Simulation summary

Pt3Cu [Cmmm] by DFT-r2SCAN -> Pt 5d PDOS per atom integrated over occupied states 9.0, mean energy of the filled platinum 5d states measured from the Fermi level -3.45 eV, Cu 3d PDOS per atom integrated over occupied states 9.8, mean energy of the filled copper 3d states measured from the Fermi level -2.06 eV
Ti11Ir4Ga9 [Cmmm] by DFT-r2SCAN -> Ti 3d PDOS per atom integrated over occupied states 2.9, mean energy of the filled titanium 3d states measured from the Fermi level -2.12 eV, Ir 5d PDOS per atom integrated over occupied states 7.9, mean energy of the filled iridium 5d states measured from the Fermi level -3.78 eV, Ga 4s PDOS per atom integrated over occupied states 1.2, mean energy of the filled gallium 4s states measured from the Fermi level -7.05 eV